Calculations on In7N3Sb4 (space group R3) (at 6 GPa) with DFT-PBEsol yield a lowest zone-center optical phonon frequency (negative if imaginary) of 29.66 cm⁻¹.
Calculations on Bi₂ZrCa (space group R3̄m, no. 166) (-1.2% [11̄00] uniaxial strain) with DFT-r2SCAN yield a lowest zone-center optical phonon frequency (negative if imaginary) of 86.47 cm⁻¹.
With rVV10, we obtain for MoTiS₂Te₂ (space group P3m1, no. 156) ([112̄0]–[0001] shear strain: +4.5%) a lowest zone-center optical phonon frequency (negative if imaginary) of 18.22 cm⁻¹.
With MACE-MPA-0 (machine-learned potential), we obtain for RhLa₂Se (space group P4/mmm, no. 123) a lowest zone-center optical phonon frequency (negative if imaginary) of 32.61 cm⁻¹.
With DFT-r2SCAN, we obtain for Cd2HgSeTe2 (space group Imm2) a lowest zone-center optical phonon frequency (negative if imaginary) of 20.84 cm⁻¹.
With DFT-PBEsol, we obtain for GaBP2 (space group P3m1) (+3% biaxial strain in the (0001) plane, other dimensions held) a lowest zone-center optical phonon frequency (negative if imaginary) of 70.13 cm⁻¹.
With DFT-r2SCAN, we obtain for Pt₇Sb (space group Fm3̄m, no. 225) a lowest zone-center optical phonon frequency (negative if imaginary) of 24.26 cm⁻¹.
Calculations on Zn₃AuNi₂ (space group P4/mmm, no. 123) (lattice parameters set to Ni₂AuCu₃ values) with HISS yield a lowest zone-center optical phonon frequency (negative if imaginary) of 92.88 cm⁻¹.
With DFT-r2SCAN, we obtain for Ra2ZrSnO6 (space group Fm-3m) (+2% biaxial strain in the (001) plane, other dimensions held) a lowest zone-center optical phonon frequency (negative if imaginary) of 88.14 cm⁻¹, a one-third of the trace of the high-frequency dielectric tensor of 4.415, a n_avg (long-wavelength limit, mean over directions) of 2.101 and a birefringence (ne − no) of -0.001.
Calculations on CdRb₂F₄ (space group I4/mmm, no. 139) (under biaxial strain of +1.6% in the (001) plane) with DFT-r2SCAN yield a lowest zone-center optical phonon frequency (negative if imaginary) of 50.48 cm⁻¹, a one-third of the trace of the high-frequency dielectric tensor of 2.140, a n_avg (long-wavelength limit, mean over directions) of 1.463 and a birefringence (ne − no) of -0.001.
Calculations on NiO₂F (space group C222₁, no. 20) with DFT-HSE06 yield a lowest zone-center optical phonon frequency (negative if imaginary) of 112.8 cm⁻¹.
Calculations on Mg3TaIr4 (space group P4/mmm) with SevenNet-0 (machine-learned potential) yield a lowest zone-center optical phonon frequency (negative if imaginary) of 58.03 cm⁻¹.
With DFT-PBEsol, we obtain for NiIrRu₂ (space group Pmm2, no. 25) a lowest zone-center optical phonon frequency (negative if imaginary) of 128.5 cm⁻¹, a λ of 0.473 and an electronic mean free path ℓ at 300 K of 4.196 nm.
With GFN1-xTB (tight binding), we obtain for cooperite (PtS) ([110]–[001] shear strain: +0.75%) (remark: doubtful: it relaxed to a cell whose proportions differ from the given one's by over 8%) a lowest zone-center optical phonon frequency (negative if imaginary) of 76.00 cm⁻¹.
Calculations on Cd4Zn2SeS3Te2 (space group C2) (-3% biaxial strain in the (001) plane) with Stillinger-Weber (force field) yield a lowest zone-center optical phonon frequency (negative if imaginary) of 76.87 cm⁻¹.
Calculations on Nb₃C₂ (space group C2/m, no. 12) with DFT-PBEsol yield a lowest zone-center optical phonon frequency (negative if imaginary) of 167.4 cm⁻¹, a λ of 0.445 and an electronic mean free path ℓ at 300 K of 4.633 nm.